First-principles data

r2SCAN run on SrPtGa (P-6m2), (11-20) surface, 8.6 Å film (remark: doubtful) finished: electronic DOS in a window of about ±0.2 eV centered on the Fermi energy = 0.510 states/eV per atom
GAM run on FePd3Cu (Cmcm, #63), (001) facet, 7.7 Å thick film finished: electronic DOS in a window of about ±0.2 eV centered on the Fermi energy = 0.781 states/eV per atom, spin polarization near the Fermi level = -65.25 %, largest local magnetic moment (spin contribution) = 3.419 μB
PBEsol run on NbRh3 (Pm-3m), (311) surface, 7.0 Å film finished: electronic DOS in a window of about ±0.2 eV centered on the Fermi energy = 1.072 states/eV per atom
PBEsol run on Cs2TcF6 (P-3m1, #164), (11-20) facet, 9.3 Å thick film (remark: doubtful: the average over energy may be far from the value at the Fermi level itself, and can even change the other way) finished: electronic DOS in a window of about ±0.2 eV centered on the Fermi energy = 1.833 states/eV per atom
HSE06 run on Ti3C2N (Immm, #71), (010) facet, 8.5 Å thick film finished: electronic DOS in a window of about ±0.2 eV centered on the Fermi energy = 0.147 states/eV per atom
PBEsol run on LaIrAl2 (R3m), (11-20) surface, 4.4 Å film finished: electronic DOS in a window of about ±0.2 eV centered on the Fermi energy = 0.761 states/eV per atom
HSE06 run on ScZrTi2P2 (I4mm), (100) surface, 7.3 Å film finished: electronic DOS in a window of about ±0.2 eV centered on the Fermi energy = 0.608 states/eV per atom
r2SCAN+SOC run on HfTi2Si2 (P4/mbm, #127), (101) facet, 7.5 Å thick film finished: electronic DOS in a window of about ±0.2 eV centered on the Fermi energy = 0.854 states/eV per atom
LDA run on CaZn2AlSi (Imm2), (010) surface, 12.3 Å film (remark: doubtful) finished: electronic DOS in a window of about ±0.2 eV centered on the Fermi energy = 0.336 states/eV per atom
HSE06 run on Ca4In2O (I41/amd, #141), (001) facet, 6.8 Å thick film (remark: doubtful) finished: electronic DOS in a window of about ±0.2 eV centered on the Fermi energy = 0.576 states/eV per atom
HSE06 run on Y3Cu2 (Cmmm, #65), (110) facet, 8.5 Å thick film finished: electronic DOS in a window of about ±0.2 eV centered on the Fermi energy = 0.685 states/eV per atom
r2SCAN run on Co3Si (I4/mcm, #140), (101) facet, 4.0 Å thick film finished: electronic DOS in a window of about ±0.2 eV centered on the Fermi energy = 0.895 states/eV per atom, spin polarization near the Fermi level = -39.07 %, largest local magnetic moment (spin contribution) = 1.884 μB
r2SCAN run on FePt4 (I4/m), (100) surface, 6.1 Å film finished: electronic DOS in a window of about ±0.2 eV centered on the Fermi energy = 0.906 states/eV per atom, spin polarization near the Fermi level = -4.10 %, largest local magnetic moment (spin contribution) = 3.606 μB
LDA run on Ba2LaO3, slab model of the (001) surface, approximately 12 Å thick, indexed in the unit cell of the ordered structure finished: electronic DOS in a window of about ±0.2 eV centered on the Fermi energy = 0.339 states/eV per atom
HSE03 run on Pd2AuZn (Fm-3m, #225) finished: electronic DOS in a window of about ±0.2 eV centered on the Fermi energy = 0.193 states/eV per atom, average vF = 9.549 10⁵ m/s
HSE06 run on Ta3Nb2W5 (P2/m), (110) surface, 9.5 Å film (remark: doubtful) finished: electronic DOS in a window of about ±0.2 eV centered on the Fermi energy = 0.588 states/eV per atom